DFT results

r2SCAN run on amorphous mixed oxide of indium, gallium and zinc in the atomic proportions 3:1:2, O atom (bonded to 1 In, 1 Ga and 2 Zn; 3.72 Å from the defect) at interstitial H (charge -1; as a hydroxyl; nearest metals Ga at 2.5 Å, In at 2.8 Å, Zn at 2.8 Å, Zn at 3.2 Å and Ga at 3.3 Å) (remark: such values missed their lab check; a learned potential made the glass; it may ionize in a larger cell; metals trap two of the electrons, and in HSE06 such forms are almost never as stable as charge +1; the sign means little, as η is near 1) finished: ¹⁷O C_Q = 1.84 MHz, quadrupole asymmetry parameter η = 0.94
r²SCAN with semicore states run on amorphous InGaZnO4 cooled from the melt at 3 K/ps, O atom (bonded to 3 Ga at 1.86 to 2.05 Å), defect-free, melt-quenched sample 5 (remark: such values missed their lab check; a learned potential made the glass) finished: ¹⁷O C_Q = 3.42 MHz
HSE06 on r²SCAN geometries run on amorphous mixed oxide of indium, gallium and zinc in the atomic proportions 1:3:2, O atom (bonded to 2 Ga and 2 Zn; 2.54 Å from the defect) at an O vacancy holding one H (charge -1; as H on metal; the missing O was bonded to 3 Ga and 1 Zn; nearest metals Ga at 2.0 Å, Ga at 2.2 Å, Ga at 2.4 Å, Zn at 2.4 Å and Ga at 3.0 Å) (remark: such values missed their lab check; a learned potential made the glass; it may ionize in a larger cell; metals trap two of the electrons, and in HSE06 such forms are almost never as stable as charge +1; includes a lasting rearrangement of the glass) finished: ¹⁷O C_Q = 4.53 MHz
LAK on r²SCAN geometries run on indium gallium oxide (amorphous, 1 In per 1 Ga), O atom (bonded to 4 In; 2.96 Å from the defect) at interstitial H (charge -1; as H on metal; nearest metals In at 1.8 Å, Ga at 2.3 Å, Ga at 2.9 Å, In at 3.0 Å and Ga at 3.2 Å) (remark: such values missed their lab check; a learned potential made the glass; usually not the lowest form at this charge) finished: ¹⁷O C_Q = -3.31 MHz
r2SCAN run on indium gallium oxide (amorphous, 3 In per 1 Ga), O atom (bonded to 3 In and 1 Ga; 3.46 Å from the defect) at an O vacancy holding two H (charge 0; as two H on metals; the missing O was bonded to 2 In and 2 Ga; nearest metals Ga at 2.1 Å, In at 2.1 Å, Ga at 2.2 Å, In at 2.5 Å and Ga at 3.3 Å) (remark: such values missed their lab check; a learned potential made the glass) finished: ¹⁷O C_Q = 1.09 MHz, quadrupole asymmetry parameter η = 0.85
r2SCAN run on amorphous In2O3, O atom (bonded to 4 In; 3.09 Å from the defect) at interstitial H (charge -1; as H on metal; nearest metals In at 1.9 Å, In at 2.0 Å, In at 2.8 Å, In at 2.8 Å and In at 3.3 Å) (remark: such values missed their lab check; a learned potential made the glass; usually not the lowest form at this charge) finished: ¹⁷O C_Q = 1.13 MHz, quadrupole asymmetry parameter η = 0.78
r²SCAN with semicore states run on amorphous mixed oxide of indium, gallium and zinc in the atomic proportions 1:1:2, O atom (bonded to 1 In and 2 Ga at 1.87 to 2.16 Å), defect-free, melt-quenched sample 4 (remark: such values missed their lab check; a learned potential made the glass) finished: ¹⁷O C_Q = 6.11 MHz
r2SCAN run on amorphous mixed oxide of indium, gallium and zinc in the atomic proportions 5:1:3, O atom (bonded to 2 In and 2 Zn at 1.95 to 2.40 Å), defect-free, melt-quenched sample 4 (remark: such values missed their lab check; a learned potential made the glass) finished: ¹⁷O C_Q = 2.54 MHz, quadrupole asymmetry parameter η = 0.68
r2SCAN run on indium zinc oxide (amorphous, 1 In per 2 Zn), O atom (bonded to 1 In and 3 Zn; to 2 In and 2 Zn without the defect; 1.89 Å from the defect) at an O vacancy holding one H (charge -1; as H on metal; the missing O was bonded to 2 In and 2 Zn; nearest metals Zn at 1.9 Å, Zn at 2.0 Å, In at 2.2 Å, In at 2.4 Å and Zn at 3.3 Å) (remark: such values missed their lab check; a learned potential made the glass; it may ionize in a larger cell; metals trap two of the electrons, and in HSE06 such forms are almost never as stable as charge +1; the sign means little, as η is near 1) finished: ¹⁷O C_Q = 3.38 MHz, quadrupole asymmetry parameter η = 0.91
LAK on r²SCAN geometries run on amorphous In-Ga oxide (In:Ga = 2:1), O atom (bonded to 3 In and 1 Ga; 3.01 Å from the defect) at an O vacancy holding two H (charge +2; as one H on metal and a hydroxyl; the missing O was bonded to 3 In and 1 Ga; nearest metals In at 2.1 Å, Ga at 2.1 Å, In at 2.4 Å, In at 2.6 Å and In at 3.3 Å) (remark: such values missed their lab check; a learned potential made the glass) finished: ¹⁷O C_Q = 2.33 MHz
LAK on r²SCAN geometries run on amorphous mixed oxide of indium, gallium and zinc in the atomic proportions 4:2:3, O atom (bonded to 1 In, 1 Ga and 1 Zn at 1.83 to 2.02 Å), defect-free, melt-quenched sample 2 (remark: such values missed their lab check; a learned potential made the glass) finished: ¹⁷O C_Q = 4.47 MHz
LAK on r²SCAN geometries run on Ga2O3 with an amorphous structure, O atom (bonded to 3 Ga; 2.91 Å from the defect) at interstitial H (charge -1; as H on metal; nearest metals Ga at 1.6 Å, Ga at 2.5 Å, Ga at 2.6 Å, Ga at 2.8 Å and Ga at 3.7 Å) (remark: such values missed their lab check; a learned potential made the glass; usually not the lowest form at this charge; includes a lasting rearrangement of the glass) finished: ¹⁷O C_Q = 6.39 MHz